Computed values

Task: estimate the HSE06-D3(BJ)//r2SCAN+rVV10 result for a neutral As atom on Ge's site in clean Ge(001)-2×1 with −3.0% in-plane biaxial strain (1.20 nm² cell) (remark: r2SCAN+rVV10 missed its lab check).
Answer: segregation energy from the ninth atomic layer to the top atomic layer (negative if favourable) -1.23 eV, segregation energy from the ninth atomic layer to the second atomic layer (negative if favourable) -0.58 eV, segregation energy from the ninth atomic layer to the third atomic layer (between the dimer rows) (negative if favourable) -0.25 eV, segregation energy from the ninth atomic layer to the third atomic layer (under a dimer row) (negative if favourable) -0.56 eV, segregation energy from the ninth atomic layer to the fourth atomic layer (between the dimer rows) (negative if favourable) -0.26 eV and segregation energy from the ninth atomic layer to the fourth atomic layer (under a dimer row) (negative if favourable) -0.48 eV

Task: estimate the r2SCAN+rVV10 result for a neutral S atom on Si's site in Si(001)-(2×1):Cl (2.36 nm² cell) (remark: this method missed its lab check; includes a rearrangement of the surface; other bonds change too).
Answer: segregation energy from the ninth atomic layer to the top atomic layer (negative if favourable) -1.40 eV

Q: What does HSE06-D3(BJ)//r2SCAN+rVV10 give for a neutral Te atom on Si's site in Si(001)-(2×1):H (2.36 nm² cell) (remark: r2SCAN+rVV10 missed its lab check)?
A: The segregation energy from the ninth atomic layer to the top atomic layer (negative if favourable) is -0.92 eV, the segregation energy from the ninth atomic layer to the second atomic layer (negative if favourable) is -0.39 eV, the segregation energy from the ninth atomic layer to the third atomic layer (between the dimer rows) (negative if favourable) is 0.01 eV, the segregation energy from the ninth atomic layer to the fourth atomic layer (between the dimer rows) (negative if favourable) is -0.05 eV and the segregation energy from the ninth atomic layer to the sixth atomic layer (negative if favourable) is 0.00 eV.

Task: estimate the RPBE//r2SCAN+rVV10 result for a neutral C atom on Si's site in Si(001)-(2×1):Br (2.36 nm² cell) (remark: r2SCAN+rVV10 missed its lab check).
Answer: segregation energy from the ninth atomic layer to the top atomic layer (negative if favourable) 0.57 eV, segregation energy from the ninth atomic layer to the second atomic layer (negative if favourable) -0.43 eV, segregation energy from the ninth atomic layer to the third atomic layer (between the dimer rows) (negative if favourable) 0.39 eV, segregation energy from the ninth atomic layer to the third atomic layer (under a dimer row) (negative if favourable) -0.39 eV, segregation energy from the ninth atomic layer to the fourth atomic layer (between the dimer rows) (negative if favourable) 0.25 eV and segregation energy from the ninth atomic layer to the fourth atomic layer (under a dimer row) (negative if favourable) -0.38 eV

Task: estimate the r2SCAN+rVV10 result for a neutral Si atom on Ge's site in Ge(001)-(2×1):Cl (1.28 nm² cell) (remark: this method missed its lab check).
Answer: segregation energy from the ninth atomic layer to the top atomic layer (negative if favourable) -0.36 eV, segregation energy from the ninth atomic layer to the second atomic layer (negative if favourable) 0.03 eV, segregation energy from the ninth atomic layer to the third atomic layer (between the dimer rows) (negative if favourable) 0.02 eV, segregation energy from the ninth atomic layer to the third atomic layer (under a dimer row) (negative if favourable) -0.01 eV, segregation energy from the ninth atomic layer to the fourth atomic layer (between the dimer rows) (negative if favourable) 0.04 eV and segregation energy from the ninth atomic layer to the fourth atomic layer (under a dimer row) (negative if favourable) -0.04 eV

Task: estimate the HSE06-D3(BJ)//r2SCAN+rVV10 result for a neutral Al atom on Si's site in H-covered Si(001)-2×1, strained by +3.0% in its plane (2.51 nm² cell) (remark: r2SCAN+rVV10 missed its lab check; its electronic state is in doubt).
Answer: segregation energy from the ninth atomic layer to the top atomic layer (negative if favourable) 0.21 eV, segregation energy from the ninth atomic layer to the second atomic layer (negative if favourable) 0.05 eV, segregation energy from the ninth atomic layer to the third atomic layer (between the dimer rows) (negative if favourable) -0.22 eV, segregation energy from the ninth atomic layer to the third atomic layer (under a dimer row) (negative if favourable) 0.23 eV, segregation energy from the ninth atomic layer to the fourth atomic layer (between the dimer rows) (negative if favourable) -0.10 eV and segregation energy from the ninth atomic layer to the fourth atomic layer (under a dimer row) (negative if favourable) 0.16 eV

Task: estimate the r2SCAN+rVV10 result for a neutral Sn atom on Si's site in H-covered Si(001)-2×1, strained by −3.0% in its plane (2.22 nm² cell) (remark: this method missed its lab check).
Answer: segregation energy from the ninth atomic layer to the top atomic layer (negative if favourable) -0.25 eV, segregation energy from the ninth atomic layer to the second atomic layer (negative if favourable) -0.18 eV, segregation energy from the ninth atomic layer to the third atomic layer (between the dimer rows) (negative if favourable) -0.23 eV, segregation energy from the ninth atomic layer to the third atomic layer (under a dimer row) (negative if favourable) 0.02 eV, segregation energy from the ninth atomic layer to the fourth atomic layer (between the dimer rows) (negative if favourable) -0.20 eV and segregation energy from the ninth atomic layer to the fourth atomic layer (under a dimer row) (negative if favourable) 0.15 eV

Q: What does RPBE//r2SCAN+rVV10 give for a neutral Sn atom on Ge's site in Ge(001)-(2×1):Cl (1.28 nm² cell) (remark: r2SCAN+rVV10 missed its lab check)?
A: The segregation energy from the ninth atomic layer to the top atomic layer (negative if favourable) is -0.26 eV, the segregation energy from the ninth atomic layer to the second atomic layer (negative if favourable) is -0.01 eV, the segregation energy from the ninth atomic layer to the third atomic layer (between the dimer rows) (negative if favourable) is -0.13 eV, the segregation energy from the ninth atomic layer to the third atomic layer (under a dimer row) (negative if favourable) is 0.04 eV, the segregation energy from the ninth atomic layer to the fourth atomic layer (between the dimer rows) (negative if favourable) is -0.10 eV and the segregation energy from the ninth atomic layer to the fourth atomic layer (under a dimer row) (negative if favourable) is 0.07 eV.

Task: estimate the r2SCAN+rVV10 result for a neutral Pb atom on Si's site in hydrogen-terminated Si(001)-2×1 surface with an in-plane strain of −3.0% (2.22 nm² cell) (remark: this method missed its lab check).
Answer: segregation energy from the ninth atomic layer to the top atomic layer (negative if favourable) -0.27 eV, segregation energy from the ninth atomic layer to the second atomic layer (negative if favourable) -0.28 eV, segregation energy from the ninth atomic layer to the third atomic layer (between the dimer rows) (negative if favourable) -0.27 eV, segregation energy from the ninth atomic layer to the third atomic layer (under a dimer row) (negative if favourable) -0.02 eV, segregation energy from the ninth atomic layer to the fourth atomic layer (between the dimer rows) (negative if favourable) -0.26 eV and segregation energy from the ninth atomic layer to the fourth atomic layer (under a dimer row) (negative if favourable) 0.18 eV

Task: estimate the RPBE//r2SCAN+rVV10 result for a neutral P atom on Si's site in H-covered Si(001)-2×1, strained by +1.5% in its plane (2.44 nm² cell) (remark: r2SCAN+rVV10 missed its lab check).
Answer: segregation energy from the ninth atomic layer to the top atomic layer (negative if favourable) 0.00 eV, segregation energy from the ninth atomic layer to the second atomic layer (negative if favourable) -0.12 eV, segregation energy from the ninth atomic layer to the third atomic layer (between the dimer rows) (negative if favourable) 0.19 eV, segregation energy from the ninth atomic layer to the third atomic layer (under a dimer row) (negative if favourable) -0.25 eV, segregation energy from the ninth atomic layer to the fourth atomic layer (between the dimer rows) (negative if favourable) 0.14 eV and segregation energy from the ninth atomic layer to the fourth atomic layer (under a dimer row) (negative if favourable) -0.15 eV

Task: estimate the rev-vdW-DF2//r2SCAN+rVV10 result for a neutral Sb atom on Si's site in clean Si(001)-2×1, calculated in a cell of four dimers (1.18 nm² cell) (remark: r2SCAN+rVV10 missed its lab check).
Answer: segregation energy from the ninth atomic layer to the top atomic layer (negative if favourable) -1.58 eV, segregation energy from the ninth atomic layer to the second atomic layer (negative if favourable) -0.61 eV, segregation energy from the ninth atomic layer to the third atomic layer (between the dimer rows) (negative if favourable) -0.48 eV, segregation energy from the ninth atomic layer to the third atomic layer (under a dimer row) (negative if favourable) -0.30 eV, segregation energy from the ninth atomic layer to the fourth atomic layer (between the dimer rows) (negative if favourable) -0.43 eV and segregation energy from the ninth atomic layer to the fourth atomic layer (under a dimer row) (negative if favourable) -0.36 eV

Task: estimate the rev-vdW-DF2//r2SCAN+rVV10 result for a neutral P atom on C's site in H-covered diamond(001)-2×1 (1.01 nm² cell) (remark: r2SCAN+rVV10 missed its lab check; a carrier lies partly on the slab's underside; includes a rearrangement of the surface; its electronic state is in doubt).
Answer: segregation energy from the ninth atomic layer to the top atomic layer (negative if favourable) -3.29 eV and segregation energy from the ninth atomic layer to the top atomic layer, with that site's H gone to the gas as ½ H2 (negative if favourable) -5.00 eV

Task: estimate the RPBE//r2SCAN+rVV10 result for a neutral P atom on Ge's site in Ge(001)-(2×1):Cl (1.28 nm² cell) (remark: r2SCAN+rVV10 missed its lab check).
Answer: segregation energy from the ninth atomic layer to the top atomic layer (negative if favourable) 0.18 eV, segregation energy from the ninth atomic layer to the second atomic layer (negative if favourable) -0.31 eV, segregation energy from the ninth atomic layer to the third atomic layer (between the dimer rows) (negative if favourable) 0.04 eV, segregation energy from the ninth atomic layer to the third atomic layer (under a dimer row) (negative if favourable) -0.23 eV, segregation energy from the ninth atomic layer to the fourth atomic layer (between the dimer rows) (negative if favourable) -0.08 eV and segregation energy from the ninth atomic layer to the fourth atomic layer (under a dimer row) (negative if favourable) -0.19 eV

Q: What does HSE06-D3(BJ)//r2SCAN+rVV10 give for a neutral Bi atom on Si's site in H-covered Si(001)-2×1 (2.36 nm² cell) (remark: r2SCAN+rVV10 missed its lab check; its electronic state is in doubt; the dopant has lost some of that site's bonds)?
A: The segregation energy from the ninth atomic layer to the top atomic layer (negative if favourable) is -0.19 eV.

Task: estimate the HSE06-D3(BJ)//r2SCAN+rVV10 result for a neutral Sb atom on Ge's site in clean (001) surface of germanium with 2×1 periodicity (1.28 nm² cell) (remark: r2SCAN+rVV10 missed its lab check).
Answer: segregation energy from the ninth atomic layer to the top atomic layer (negative if favourable) -1.11 eV, segregation energy from the ninth atomic layer to the second atomic layer (negative if favourable) -0.59 eV, segregation energy from the ninth atomic layer to the third atomic layer (between the dimer rows) (negative if favourable) -0.41 eV, segregation energy from the ninth atomic layer to the third atomic layer (under a dimer row) (negative if favourable) -0.36 eV, segregation energy from the ninth atomic layer to the fourth atomic layer (between the dimer rows) (negative if favourable) -0.37 eV and segregation energy from the ninth atomic layer to the fourth atomic layer (under a dimer row) (negative if favourable) -0.33 eV

Task: estimate the HSE06-D3(BJ)//r2SCAN+rVV10 result for a neutral As atom on Si's site in H-covered Si(001)-2×1, strained by −1.5% in its plane (2.29 nm² cell) (remark: r2SCAN+rVV10 missed its lab check; its electronic state is in doubt).
Answer: segregation energy from the ninth atomic layer to the top atomic layer (negative if favourable) 0.44 eV, segregation energy from the ninth atomic layer to the second atomic layer (negative if favourable) 0.07 eV, segregation energy from the ninth atomic layer to the third atomic layer (between the dimer rows) (negative if favourable) 0.19 eV, segregation energy from the ninth atomic layer to the third atomic layer (under a dimer row) (negative if favourable) -0.01 eV, segregation energy from the ninth atomic layer to the fourth atomic layer (between the dimer rows) (negative if favourable) 0.11 eV and segregation energy from the ninth atomic layer to the fourth atomic layer (under a dimer row) (negative if favourable) 0.00 eV